{"compound": "BaZrAl₄Ge₄", "space_group": "P2/m, monoclinic", "system": "In_{Ge} (4-fold site), In doping level: 12.5%", "method": "PBEsol", "density of states within about 0.4 eV of the Fermi energy [states/eV per atom]": 0.389}
{"compound": "SnGe", "space_group": "P3m1, trigonal", "method": "PBE", "density of states within about 0.4 eV of the Fermi energy [states/eV per atom]": 0.146}
{"compound": "TiVSi2", "space_group": "Pmmm", "method": "PBEsol", "density of states within about 0.4 eV of the Fermi energy [states/eV per atom]": 0.703}
{"compound": "WMoN₂", "space_group": "P6₃/mmc, hexagonal", "system": "Mo_{W}⁰, 32-atom simulation cell", "method": "AM05", "density of states within about 0.4 eV of the Fermi energy [states/eV per atom]": 0.421}